PbTe3 (No. 139) by r²SCAN+rVV10 => shear modulus 14.7 GPa, Young's modulus 40.0 GPa, Poisson ratio 0.36, density 7.44 g/cm³, hydrostatic bulk modulus 49.3 GPa, universal anisotropy index 8.1
FrBaSbS4 (No. 11) by r²SCAN+rVV10 => energy above hull 0.0 meV/atom, density 4.34 g/cm³, formation energy with spin-orbit coupling -1.253 eV/atom
MgAlVO4 (Imma) by r²SCAN+U => energy above hull 27 meV/atom, density 3.98 g/cm³
WO(PO4) (No. 15) by HSE => sizes of the largest moments within atomic spheres (W) 0.43 μB
Hf2Ru5B4 (No. 55) by r²SCAN => unscreened plasma energy of free electrons 2.34 eV, least unscreened plasma energy over polarisations 1.38 eV, lowest plasmon 23.30 eV, sunlight absorbed by an opaque piece 51 %, daylight through a 10 nm film 20 %, width of hyperbolic range 0.00 eV
NaSrB12 (Fm-3m) by r²SCAN => states at the Fermi level per eV per atom of its element (Sr 4d) 0.033, states at the Fermi level per eV per atom of its element (B 2p) 0.12
Cs6H2ClF3 (C2/m) by HSE => calculated band gap 4.46 eV
CePd2Ge2 (I4/mmm) by r²SCAN => states at the Fermi level per eV per atom of its element (Ce 5d) 0.59, states at the Fermi level per eV per atom of its element (Ce 4f) 0.74, states at the Fermi level per eV per atom of its element (Pd 4d) 0.31, states at the Fermi level per eV per atom of its element (Ge 4s) 0.046, states at the Fermi level per eV per atom of its element (Ge 4p) 0.33
YBi2O4Te (P4/mmm) by r²SCAN => volume 18.8 Å³ per atom
Ag4GaSn (Imma) by r²SCAN => interband ε2 (0.5 eV) 119, interband ε2 (0.75 eV) 62, interband ε2 (1 eV) 46, interband ε2 (1.25 eV) 31, interband ε2 (1.5 eV) 21, interband ε2 (2 eV) 19
CsNa2Y2(BO3)(PO4)2 (Cmcm) by r²SCAN => energy of formation -2.96 eV per atom
YPt2In7 (No. 139) by r²SCAN => resistivity times mean free path along worst axis 22.9 ×10⁻¹⁶ Ω m²
Pa3TeI7 (No. 156) by r²SCAN+rVV10 => other spins edge below the valence band top 1.75 eV, other spins edge above the conduction band bottom 0.20 eV
TlBiZn2Cl8 (No. 148) by r²SCAN+rVV10 shifted to the HSE06 gap => onset of direct absorption at 1 per μm 4.56 eV, calculated onset above band gap 0.12 eV, onset of direct absorption at 10 per μm 4.80 eV, direct absorption at 589 nm 0.00 per μm, efficiency of an ideal solar cell 0.5 μm thick by direct absorption 0.0 %
C17H13ClFNO3 (No. 2) by HSE => calculated band gap 2.89 eV
Pt5Al (No. 12) by r²SCAN => states at the Fermi level per eV per atom of its element (Pt 5d) 0.89, states at the Fermi level per eV per atom of its element (Al 3p) 0.13